{"formula": "orthorhombic C2CaO4", "sg": "Pmna, orthorhombic", "xc": "r²SCAN+rVV10", "work of adhesion to Ag(111) (r2SCAN+rVV10) [J m⁻²]": 0.36, "γ_int with Ag(111) (r²SCAN+rVV10) [J m⁻²]": 1.15, "wetting ratio Wad/2γ with Ag(111) (r²SCAN+rVV10)": 0.15}
{"formula": "orthorhombic Au2BaGeSe4", "sg": "I222, orthorhombic", "xc": "r²SCAN+rVV10", "work of adhesion to Ag(111) (r2SCAN+rVV10) [J m⁻²]": 0.82, "γ_int with Ag(111) (r²SCAN+rVV10) [J m⁻²]": 0.66, "wetting ratio Wad/2γ with Ag(111) (r²SCAN+rVV10)": 0.35}
{"formula": "orthorhombic BaF4OTi", "sg": "Pbcm, orthorhombic", "xc": "r²SCAN+rVV10", "work of adhesion to Ag(111) (r2SCAN+rVV10) [J m⁻²]": 0.46, "γ_int with Ag(111) (r²SCAN+rVV10) [J m⁻²]": 1.22, "wetting ratio Wad/2γ with Ag(111) (r²SCAN+rVV10)": 0.20}
{"formula": "triclinic ZnH8C6O4", "sg": "P-1, triclinic", "xc": "r²SCAN+rVV10", "work of adhesion to Ag(111) (r2SCAN+rVV10) [J m⁻²]": 0.25, "γ_int with Ag(111) (r²SCAN+rVV10) [J m⁻²]": 1.02, "wetting ratio Wad/2γ with Ag(111) (r²SCAN+rVV10)": 0.10}
{"formula": "scheelite-type GeHfO4", "xc": "r²SCAN+rVV10", "work of adhesion to Ag(111) (r2SCAN+rVV10) [J m⁻²]": 0.59, "γ_int with Ag(111) (r²SCAN+rVV10) [J m⁻²]": 2.03, "wetting ratio Wad/2γ with Ag(111) (r²SCAN+rVV10)": 0.25}
{"formula": "cubic O3SrTi", "sg": "Pm-3m, cubic", "xc": "r²SCAN+rVV10", "work of adhesion to Ag(111) (r2SCAN+rVV10) [J m⁻²]": 0.65, "γ_int with Ag(111) (r²SCAN+rVV10) [J m⁻²]": 2.01, "wetting ratio Wad/2γ with Ag(111) (r²SCAN+rVV10)": 0.27}
{"formula": "trigonal Ba3MgNbO9Ta", "sg": "P3m1, trigonal", "case": "partner: Ag(111), face: (0 1 1)", "xc": "r²SCAN+rVV10", "work of adhesion to Ag(111) (r2SCAN+rVV10) [J m⁻²]": 0.82, "wetting ratio Wad/2γ with Ag(111) (r²SCAN+rVV10)": 0.35}
{"formula": "Cs3Rb(SeO3)2", "sg": "P-3m1", "xc": "r²SCAN+rVV10", "work of adhesion to Ag(111) (r2SCAN+rVV10) [J m⁻²]": 0.19, "γ_int with Ag(111) (r²SCAN+rVV10) [J m⁻²]": 1.27, "wetting ratio Wad/2γ with Ag(111) (r²SCAN+rVV10)": 0.08}
{"formula": "orthorhombic Be4OS3", "sg": "Pmn21, orthorhombic", "case": "partner: Ag(111), face: (0 1 0)", "xc": "r²SCAN+rVV10", "work of adhesion to Ag(111) (r2SCAN+rVV10) [J m⁻²]": 0.66, "wetting ratio Wad/2γ with Ag(111) (r²SCAN+rVV10)": 0.28, "γ_int with Ag(111) (r²SCAN+rVV10) [J m⁻²]": 1.24}
{"formula": "monoclinic Al4O7Sr", "sg": "C2/c, monoclinic", "case": "partner: Ag(111), face: (1 1 0)", "xc": "r²SCAN+rVV10", "work of adhesion to Ag(111) (r2SCAN+rVV10) [J m⁻²]": 1.03, "wetting ratio Wad/2γ with Ag(111) (r²SCAN+rVV10)": 0.44, "γ_int with Ag(111) (r²SCAN+rVV10) [J m⁻²]": 1.82}
{"formula": "trigonal AlGeTe3", "sg": "P-31m, trigonal", "xc": "r²SCAN+rVV10", "work of adhesion to Ag(111) (r2SCAN+rVV10) [J m⁻²]": 0.83}
{"formula": "orthorhombic BaO3Ti", "case": "partner: Ag(111), face: (1 0 0)", "xc": "r²SCAN+rVV10", "work of adhesion to Ag(111) (r2SCAN+rVV10) [J m⁻²]": 0.89, "wetting ratio Wad/2γ with Ag(111) (r²SCAN+rVV10)": 0.38}